First-principles data

Compound & Space group & Case & Theory & Remark & Result \\
\hline
hexagonal molybdenum monophosphide (MoP) & P-6m2 & free-standing (0001) nanofilm (thickness 1.11 nm), 7 atomic layers thick, Mo-terminated top and bottom, top side covered with 5.5 ordered O adatoms per nm², current in the [1-100] direction at 300 K & PBEsol on rescaled r²SCAN geometries & not checked against measurements & conductance per unit width in the ballistic limit 8.30 G₀/nm; Sharvin conductance per unit cross section G_Sh/A 0.581 ×10¹⁵ S/m²; bulk-normalized ballistic conductance per area 0.938; conductivity relative to bulk at the same constant relaxation time 0.422; ballistic conductance ratio G/G_clean (same crystallographic direction) 0.835 \\
PtSi & Pnma & free-standing 0.18 nm thick (010) film, 1 atomic layer, 300 K, current along [001] & PBEsol + non-self-consistent spin-orbit coupling on rescaled r²SCAN geometries & not checked against measurements; as cut, the layer is separate chains rather than a bonded sheet; partly reconstructed from the ideal cut & width-normalised ballistic conductance for a chemical potential shift of -0.2 eV 1.69 G₀/nm; width-normalised ballistic conductance for a chemical potential shift of -0.1 eV 1.26 G₀/nm; width-normalised ballistic conductance for a chemical potential shift of +0.1 eV 0.589 G₀/nm; width-normalised ballistic conductance for a chemical potential shift of +0.2 eV 0.678 G₀/nm \\
cubic aluminium (Al) & Fm-3m & free-standing (111) nanofilm (thickness 1.84 nm), 8 ML, T = 300 K, I ∥ [1-21] & PBEsol on rescaled r²SCAN geometries & not checked against measurements & conductance per unit width in the ballistic limit 30.2 G₀/nm; Sharvin conductance per unit cross section G_Sh/A 1.26 ×10¹⁵ S/m²; bulk-normalized ballistic conductance per area 0.842; conductivity relative to bulk at the same constant relaxation time 0.692 \\
cubic iridium (Ir) & Fm-3m & free-standing (111) nanofilm (thickness 1.11 nm), 5 atomic layers thick, top surface covered by an ordered hydrogen overlayer at 7.8 atoms nm⁻², T = 300 K, current ∥ [1-21] & r2SCAN & not checked against measurements & conductance per unit width in the ballistic limit 20.9 G₀/nm; Sharvin conductance per unit cross section G_Sh/A 1.46 ×10¹⁵ S/m²; bulk-normalized ballistic conductance per area 0.734; conductivity relative to bulk at the same constant relaxation time 0.569 \\
cubic IrAl & Pm-3m & free-standing (110) nanofilm (thickness 1.06 nm), 5 atomic layers thick, top surface covered by an ordered chlorine overlayer at 7.9 atoms nm⁻², T = 300 K, current ∥ [001] & PBEsol + non-self-consistent spin-orbit coupling on rescaled r²SCAN geometries & not checked against measurements; the adsorbed atoms are so close that they probably repel and overlap & width-normalised ballistic conductance for a chemical potential shift of -0.2 eV 9.93 G₀/nm; width-normalised ballistic conductance for a chemical potential shift of -0.1 eV 9.57 G₀/nm; width-normalised ballistic conductance for a chemical potential shift of +0.1 eV 8.18 G₀/nm; width-normalised ballistic conductance for a chemical potential shift of +0.2 eV 7.31 G₀/nm \\
cubic metallic rhodium (Rh) & Fm-3m & free-standing (110) nanofilm (thickness 0.4 nm), 3 ML, T = 300 K, I ∥ [1-10] & r2SCAN & not checked against measurements; magnetic here, unlike the bulk, perhaps spuriously; functionals differ widely on its moments & conductance per unit width in the ballistic limit 10.0 G₀/nm; Sharvin conductance per unit cross section G_Sh/A 1.93 ×10¹⁵ S/m²; bulk-normalized ballistic conductance per area 0.834; conductivity relative to bulk at the same constant relaxation time 0.707; ratio of majority-spin to total ballistic conductance 54 % \\
Nb & Im-3m & free-standing 1.41 nm thick (110) film, 6 atomic layers, 300 K, current along [1-1-1] & r2SCAN & not checked against measurements & conductance per unit width in the ballistic limit 24.4 G₀/nm; Sharvin conductance per unit cross section G_Sh/A 1.34 ×10¹⁵ S/m²; bulk-normalized ballistic conductance per area 0.726; conductivity relative to bulk at the same constant relaxation time 0.591 \\
WC & P-6m2 & free-standing 1.28 nm thick (0001) film, 9 atomic layers, both faces W-terminated, 300 K, current along [11-20] & RPBE on rescaled r²SCAN geometries & not checked against measurements & conductance per unit width in the ballistic limit 6.66 G₀/nm; Sharvin conductance per unit cross section G_Sh/A 0.401 ×10¹⁵ S/m²; bulk-normalized ballistic conductance per area 1.46; conductivity relative to bulk at the same constant relaxation time 1.48 \\
cubic copper (Cu) & Fm-3m & free-standing (111) nanofilm (thickness 0.62 nm), 3 atomic layers thick, top surface covered by an ordered chlorine overlayer at 9 atoms nm⁻², T = 300 K, current ∥ [10-1] & r2SCAN & not checked against measurements; the adsorbed atoms are so close that they probably repel and overlap & width-normalised ballistic conductance for a chemical potential shift of -0.2 eV 7.23 G₀/nm; width-normalised ballistic conductance for a chemical potential shift of -0.1 eV 7.23 G₀/nm; width-normalised ballistic conductance for a chemical potential shift of +0.1 eV 7.66 G₀/nm; width-normalised ballistic conductance for a chemical potential shift of +0.2 eV 8.14 G₀/nm \\
hexagonal elemental ruthenium (Ru) & P63/mmc & free-standing (10-10) nanofilm (thickness 0.7 nm), 6 atomic layers thick, both Ru surface layers 0.78 Å above the subsurface layer as cut, current in the [0001] direction at 300 K & RPBE on rescaled r²SCAN geometries & not checked against measurements; functionals differ widely on its moments & width-normalised ballistic conductance for a chemical potential shift of -0.2 eV 11.6 G₀/nm; width-normalised ballistic conductance for a chemical potential shift of -0.1 eV 11.9 G₀/nm; width-normalised ballistic conductance for a chemical potential shift of +0.1 eV 10.3 G₀/nm; width-normalised ballistic conductance for a chemical potential shift of +0.2 eV 9.76 G₀/nm \\
hexagonal tantalum(III) nitride (TaN) & P-6m2 & free-standing (11-20) nanofilm (thickness 1.17 nm), 8 ML, T = 300 K, I ∥ [1-100] & r2SCAN & not checked against measurements; magnetic here, unlike the bulk, perhaps spuriously; functionals differ widely on its moments; another spin state competes & width-normalised ballistic conductance for a chemical potential shift of -0.2 eV 3.37 G₀/nm; width-normalised ballistic conductance for a chemical potential shift of -0.1 eV 3.03 G₀/nm; width-normalised ballistic conductance for a chemical potential shift of +0.1 eV 2.24 G₀/nm; width-normalised ballistic conductance for a chemical potential shift of +0.2 eV 2.01 G₀/nm \\
cubic scandium trialuminide (Al3Sc) & Pm-3m & free-standing (111) nanofilm (thickness 4.95 nm), 21 ML, T = 300 K, I ∥ [10-1] & PBEsol on rescaled r²SCAN geometries & not checked against measurements & conductance per unit width in the ballistic limit 26.2 G₀/nm; Sharvin conductance per unit cross section G_Sh/A 0.412 ×10¹⁵ S/m²; bulk-normalized ballistic conductance per area 0.714; conductivity relative to bulk at the same constant relaxation time 0.531 \\
cubic cobalt disilicide (CoSi2) & Fm-3m & free-standing (111) nanofilm (thickness 1.74 nm), 17-layer slab, Si-terminated on both sides, outermost Si–Si interlayer spacing 1.53 Å before relaxation, transport along [1-21] at 300 K & RPBE on rescaled r²SCAN geometries & not checked against measurements & conductance per unit width in the ballistic limit 16.3 G₀/nm; Sharvin conductance per unit cross section G_Sh/A 0.715 ×10¹⁵ S/m²; bulk-normalized ballistic conductance per area 0.896; conductivity relative to bulk at the same constant relaxation time 0.767 \\
TiSi & Pnma & free-standing 1.09 nm thick (010) film, 6 atomic layers, 300 K, current along [100] & RPBE on rescaled r²SCAN geometries & not checked against measurements & conductance per unit width in the ballistic limit 3.45 G₀/nm; Sharvin conductance per unit cross section G_Sh/A 0.243 ×10¹⁵ S/m²; bulk-normalized ballistic conductance per area 1.00; conductivity relative to bulk at the same constant relaxation time 0.471 \\
cubic platinum (Pt) & Fm-3m & free-standing (111) nanofilm (thickness 4.07 nm), 18 ML, T = 300 K, I ∥ [10-1] & RPBE on rescaled PBEsol geometries & not checked against measurements & width-normalised ballistic conductance for a chemical potential shift of -0.2 eV 95.0 G₀/nm; width-normalised ballistic conductance for a chemical potential shift of -0.1 eV 99.7 G₀/nm; width-normalised ballistic conductance for a chemical potential shift of +0.1 eV 78.6 G₀/nm; width-normalised ballistic conductance for a chemical potential shift of +0.2 eV 66.1 G₀/nm \\
tetragonal tantalum monoarsenide (TaAs) & I41md & free-standing (100) nanofilm (thickness 1.72 nm), 10 ML, T = 300 K, I ∥ [010] & r2SCAN & not checked against measurements; very sensitive to the Fermi level & width-normalised ballistic conductance for a chemical potential shift of -0.2 eV 4.57 G₀/nm; width-normalised ballistic conductance for a chemical potential shift of -0.1 eV 4.08 G₀/nm; width-normalised ballistic conductance for a chemical potential shift of +0.1 eV 2.68 G₀/nm; width-normalised ballistic conductance for a chemical potential shift of +0.2 eV 4.11 G₀/nm \\
Al3Ti & I4/mmm & free-standing 1.14 nm thick (112) film, D022 structure, 5 atomic layers, 300 K, current along [11-1] & r2SCAN & not checked against measurements; magnetic here, unlike the bulk, perhaps spuriously; functionals differ widely on its moments & width-normalised ballistic conductance for a chemical potential shift of -0.2 eV 6.47 G₀/nm; width-normalised ballistic conductance for a chemical potential shift of -0.1 eV 6.41 G₀/nm; width-normalised ballistic conductance for a chemical potential shift of +0.1 eV 6.02 G₀/nm; width-normalised ballistic conductance for a chemical potential shift of +0.2 eV 5.74 G₀/nm \\
cubic ruthenium monoaluminide (RuAl) & Pm-3m & free-standing (110) nanofilm (thickness 1.05 nm), 5 atomic layers thick, top surface covered by an ordered oxygen overlayer at 7.9 atoms nm⁻², T = 300 K, current ∥ [1-10] & PBEsol on rescaled r²SCAN geometries & not checked against measurements; functionals differ widely on its moments & width-normalised ballistic conductance for a chemical potential shift of -0.2 eV 11.6 G₀/nm; width-normalised ballistic conductance for a chemical potential shift of -0.1 eV 11.0 G₀/nm; width-normalised ballistic conductance for a chemical potential shift of +0.1 eV 9.43 G₀/nm; width-normalised ballistic conductance for a chemical potential shift of +0.2 eV 8.14 G₀/nm \\
hexagonal dipalladium silicide (Pd2Si) & P-62m & free-standing (0001) nanofilm (thickness 0.9 nm), 5-atomic-layer slab, Pd/Si-terminated on both sides with an as-cut spacing of 1.75 Å to the next Pd/Si layer, transport along [11-20] at 300 K & r2SCAN & not checked against measurements & width-normalised ballistic conductance for a chemical potential shift of -0.2 eV 4.91 G₀/nm; width-normalised ballistic conductance for a chemical potential shift of -0.1 eV 3.48 G₀/nm; width-normalised ballistic conductance for a chemical potential shift of +0.1 eV 4.32 G₀/nm; width-normalised ballistic conductance for a chemical potential shift of +0.2 eV 4.32 G₀/nm \\
cubic nickel monoaluminide (NiAl) & Pm-3m & free-standing (110) nanofilm (thickness 0.2 nm), 1-atomic-layer slab, [1-10] transport direction, 300 K & RPBE on rescaled r²SCAN geometries & not checked against measurements & width-normalised ballistic conductance for a chemical potential shift of -0.2 eV 3.19 G₀/nm; width-normalised ballistic conductance for a chemical potential shift of -0.1 eV 4.06 G₀/nm; width-normalised ballistic conductance for a chemical potential shift of +0.1 eV 4.27 G₀/nm; width-normalised ballistic conductance for a chemical potential shift of +0.2 eV 4.35 G₀/nm \\
CuAl2 & I4/mcm & free-standing 0.75 nm thick (101) film, 12 atomic layers, both faces Al-terminated and cut 0.34 Å above the next Cu layer, 300 K, current along [010] & r2SCAN & not checked against measurements & conductance per unit width in the ballistic limit 6.49 G₀/nm; Sharvin conductance per unit cross section G_Sh/A 0.672 ×10¹⁵ S/m²; bulk-normalized ballistic conductance per area 0.724; conductivity relative to bulk at the same constant relaxation time 0.486 \\
orthorhombic titanium disilicide (TiSi2) & Fddd & free-standing (001) nanofilm (thickness 1.7 nm), axes chosen so that a < b < c, 8-atomic-layer slab, ordered fluorine overlayer on the upper surface, coverage 5.1 atoms nm⁻², 300 K, current in the [100] direction & r2SCAN & not checked against measurements & width-normalised ballistic conductance for a chemical potential shift of -0.2 eV 11.7 G₀/nm; width-normalised ballistic conductance for a chemical potential shift of -0.1 eV 10.7 G₀/nm; width-normalised ballistic conductance for a chemical potential shift of +0.1 eV 9.90 G₀/nm; width-normalised ballistic conductance for a chemical potential shift of +0.2 eV 10.6 G₀/nm \\
Ta & Im-3m & free-standing 1.16 nm thick (100) film, 7 atomic layers, 300 K, current along [001] & PBEsol + non-self-consistent spin-orbit coupling on rescaled r²SCAN geometries & not checked against measurements & width-normalised ballistic conductance for a chemical potential shift of -0.2 eV 18.5 G₀/nm; width-normalised ballistic conductance for a chemical potential shift of -0.1 eV 17.1 G₀/nm; width-normalised ballistic conductance for a chemical potential shift of +0.1 eV 13.5 G₀/nm; width-normalised ballistic conductance for a chemical potential shift of +0.2 eV 11.6 G₀/nm \\
orthorhombic nickel monosilicide (NiSi) & Pnma & free-standing (010) nanofilm (thickness 1.17 nm), 7 atomic layers thick, top surface covered by an ordered fluorine overlayer at 3.5 atoms nm⁻², T = 300 K, current ∥ [100] & RPBE on rescaled r²SCAN geometries & not checked against measurements & conductance per unit width in the ballistic limit 7.66 G₀/nm; Sharvin conductance per unit cross section G_Sh/A 0.500 ×10¹⁵ S/m²; bulk-normalized ballistic conductance per area 0.785; conductivity relative to bulk at the same constant relaxation time 0.518; ballistic conductance ratio G/G_clean (same crystallographic direction) 0.857 \\